Simulation summary

Compound; Case; Method; Remark; Result
Nb in place of one Ni atom 4.2 Å below the Al/Ni-terminated NiAl(110) surface; -; RPBE on rescaled rev-vdW-DF2 geometries; the same calculation in rev-vdW-DF2 missed its lab check on pure metals; Nb_Ni defect formation energy (μ_Nb from solid Nb, μ_Ni from ferromagnetic bulk Ni) 2.12 eV
δ-Ni₂Si(100) slab in which one Si atom 3.1 Å below the Ni-terminated surface is replaced by Sc; b < a < c setting; r2SCAN+rVV10 on rescaled rev-vdW-DF2 geometries; "the same calculation in rev-vdW-DF2 missed its lab check on pure metals; the clean slab may be magnetic; run without spin, though it may be magnetic; metastable, as a structure with a displaced host atom lies lower"; substitution energy of Sc for Si relative to bulk Sc and bulk Si 1.03 eV
As substituting for one Ni atom 5.2 Å beneath the (100) surface of ferromagnetic Ni; -; BEEF-vdW on rescaled rev-vdW-DF2 geometries; the same calculation in rev-vdW-DF2 missed its lab check on pure metals; E_f(As_Ni) vs. AsH₃(g) − 3/2 H₂(g) and FM solid Ni -1.17 eV
single I-for-Al substitution 2.1 Å under the mixed Al–Ru termination of RuAl(110); -; rev-vdW-DF2; this method missed its lab check on pure metals; "substitutional formation energy E_f (μ_I from gaseous HI minus 1/2 H₂, μ_Al from bulk solid Al) 3.06 eV; segregation energy relative to the equivalent site 4.2 Å below the surface (negative if this site is favored) 0.02 eV"
Pd_Mo substitutional defect in the outermost plane of the stepped Mo(321) facet; -; RPBE on rescaled rev-vdW-DF2 geometries; the same calculation in rev-vdW-DF2 missed its lab check on pure metals; "substitution energy of Pd for Mo relative to bulk Pd and bulk Mo -0.83 eV; segregation energy relative to the equivalent site 4.0 Å below the surface (negative if this site is favored) -1.67 eV"
Ir in place of one Al atom in the top plane of the Al-terminated γ-TiAl(110) surface; indices of the four-atom cell; RPBE on rescaled rev-vdW-DF2 geometries; the same calculation in rev-vdW-DF2 missed its lab check on pure metals; "substitution energy of Ir for Al relative to bulk Ir and bulk Al -0.66 eV; segregation energy relative to the equivalent site 5.5 Å below the surface (negative if this site is favored) 0.32 eV"
single H-for-Rh substitution in the uppermost atomic plane of Rh(110); H off-centre in the vacancy, vacancy formation energy included; rev-vdW-DF2; this method missed its lab check on pure metals; "H-for-Rh substitution energy vs. ½ H₂(g) and bulk Rh 0.13 eV; segregation energy relative to the equivalent site 5.2 Å below the surface (negative if this site is favored) -1.51 eV"
Pd_Al in Al₃Ti(110) (Al termination, depth 4.0 Å); -; r2SCAN+rVV10 on rescaled rev-vdW-DF2 geometries; the same calculation in rev-vdW-DF2 missed its lab check on pure metals; substitution energy of Pd for Al relative to bulk Pd and bulk Al 0.64 eV
one Sn atom filling a single Ti vacancy 3.8 Å beneath the Si/Ti-terminated (0001) facet of Ti₅Si₃; -; r2SCAN+rVV10 on rescaled rev-vdW-DF2 geometries; "the same calculation in rev-vdW-DF2 missed its lab check on pure metals; the slab may have a lower magnetic state"; energy change on replacing one titanium atom with tin (source: solid α-tin, sink: solid titanium) 2.90 eV
one Sc atom filling a single Ir vacancy 4.4 Å beneath the Al/Ir-terminated (110) facet of IrAl; -; RPBE on rescaled rev-vdW-DF2 geometries; the same calculation in rev-vdW-DF2 missed its lab check on pure metals; substitution energy of Sc for Ir relative to bulk Sc and bulk Ir 1.36 eV
amorphous Ni₅₀Zr₅₀ with one Zr atom replaced by Re; average over sites; r2SCAN; "not checked against measurements; a learned potential made the glass; only 2 sites gave a value"; ΔE_sub, reference: bulk Re, bulk Zr 0.61 eV
Ru(10-11) with one Ru atom 0.3 Å below the surface replaced by Sb; -; rev-vdW-DF2; this method missed its lab check on pure metals; "substitution energy of Sb for Ru (Sb referenced to gas-phase SbH₃ minus 3/2 H₂, Ru to solid Ru) -3.02 eV; segregation energy relative to the equivalent site 4.4 Å below the surface (negative if this site is favored) -2.52 eV"
Pd on Ta's site in amorphous Ta4N; mean over sites; r2SCAN; "not checked against measurements; a learned potential made the glass"; ΔE_sub, reference: bulk Pd, bulk Ta 0.42 eV
Ru substituting for one Si atom at a depth of 5.4 Å in Sc-terminated ScSi(010); axes c < a < b; rev-vdW-DF2; "this method missed its lab check on pure metals; run without spin, though it may be magnetic"; substitution energy of Ru for Si relative to bulk Ru and bulk Si 1.37 eV
Cu(100) with one Cu atom 5.4 Å below the surface replaced by Pd; -; RPBE on rescaled rev-vdW-DF2 geometries; the same calculation in rev-vdW-DF2 missed its lab check on pure metals; substitution energy of Pd for Cu relative to bulk Pd and bulk Cu -0.41 eV
amorphous Ta₄N with one Ta atom replaced by Ga; average over sites; RPBE on r2SCAN geometries; "not checked against measurements; a learned potential made the glass"; ΔE_sub, reference: bulk Ga, bulk Ta 0.55 eV